Computed values

Task: estimate the r2SCAN+rVV10 result for GaCuFr4Te4 in No. 23.
Answer: net spin moment 0.00 Bohr magnetons per atom

Task: estimate the r2SCAN+rVV10 result for AlMn3MoAs4 in No. 36 (remark: the magnetic order is undecided).
Answer: net spin moment 0.00 Bohr magnetons per atom

Q: What does r2SCAN+rVV10 give for RuSnPd2Te6 in No. 166?
A: The net spin moment is 0.00 Bohr magnetons per atom.

Q: What does r2SCAN give for Bi4Mn2MgCaCs2 in No. 132?
A: The net spin moment is 0.80 Bohr magnetons per atom.

Task: estimate the r2SCAN+U result for MnLaBaF7 in No. 107.
Answer: net spin moment 0.00 Bohr magnetons per atom

Q: What does r2SCAN give for GaCu3O3 in No. 71?
A: The net spin moment is 0.00 Bohr magnetons per atom.

Q: What does r2SCAN+rVV10 give for SbTe2IO12 in No. 2?
A: The net spin moment is 0.00 Bohr magnetons per atom.

Q: What does r2SCAN+rVV10 give for AuZnF3 in No. 29?
A: The net spin moment is 0.00 Bohr magnetons per atom.

Task: estimate the r2SCAN result for HfCa4As4 in No. 8.
Answer: net spin moment 0.00 Bohr magnetons per atom

Task: estimate the r2SCAN result for BeCu2O4 in No. 62.
Answer: net spin moment 0.00 Bohr magnetons per atom

Q: What does r2SCAN+rVV10 give for diyttrium triselenide in No. 137?
A: The net spin moment is 0.00 Bohr magnetons per atom.

Task: estimate the r2SCAN result for ordered Mg0.8Cd0.2S in No. 119.
Answer: net spin moment 0.00 Bohr magnetons per atom

Q: What does r2SCAN give for V3Al2S6 in No. 163?
A: The net spin moment is 0.00 Bohr magnetons per atom.

Q: What does r2SCAN+U+rVV10 give for VSn2O5 in No. 12 (remark: the magnetic order is undecided)?
A: The net spin moment is 0.30 Bohr magnetons per atom.

Q: What does r2SCAN give for TiY2N2 in No. 8 (remark: the magnetic order is undecided)?
A: The net spin moment is 0.04 Bohr magnetons per atom.

Task: estimate the r2SCAN result for Mo2SnO6 in No. 4.
Answer: net spin moment 0.00 Bohr magnetons per atom

Q: What does r2SCAN give for magnesium metaborate in No. 43?
A: The net spin moment is 0.00 Bohr magnetons per atom.

Task: estimate the PBEsol result for NiVGe in No. 62.
Answer: net spin moment 0.00 Bohr magnetons per atom

Task: estimate the r2SCAN+rVV10 result for TaAuO4 in No. 14.
Answer: net spin moment 0.00 Bohr magnetons per atom

Q: What does r2SCAN+rVV10 give for RuAu3P3 in P21/m?
A: The net spin moment is 0.00 Bohr magnetons per atom.

Task: estimate the r2SCAN+U result for TiYF6 in No. 2 (remark: the magnetic order is undecided).
Answer: net spin moment 0.12 Bohr magnetons per atom

Q: What does r2SCAN give for MoTi3N5 in No. 4?
A: The net spin moment is 0.00 Bohr magnetons per atom.

Q: What does r2SCAN+rVV10 give for MgCO3·5H2O in P-1?
A: The net spin moment is 0.00 Bohr magnetons per atom.

Task: estimate the r2SCAN+U result for La2CuAlO6 in P21/c.
Answer: net spin moment 0.00 Bohr magnetons per atom

Task: estimate the r2SCAN result for Cu7O3 in P4/mmm.
Answer: net spin moment 0.00 Bohr magnetons per atom

Task: estimate the r2SCAN+rVV10 result for HgAg2GeTe4 in No. 112.
Answer: net spin moment 0.00 Bohr magnetons per atom

Q: What does r2SCAN+rVV10 give for C9S in No. 12?
A: The net spin moment is 0.00 Bohr magnetons per atom.

Task: estimate the r2SCAN result for Ga2SiO3 in No. 2.
Answer: net spin moment 0.00 Bohr magnetons per atom

Task: estimate the r2SCAN result for Nb11O13 in P4/mmm.
Answer: net spin moment 0.00 Bohr magnetons per atom

Task: estimate the r2SCANh result for VAlO3 in No. 161.
Answer: net spin moment 0.40 Bohr magnetons per atom

Q: What does r2SCAN give for CdMgSi in No. 216?
A: The net spin moment is 0.00 Bohr magnetons per atom.

Task: estimate the r2SCAN+rVV10 result for In3ScSe6 in No. 166.
Answer: net spin moment 0.00 Bohr magnetons per atom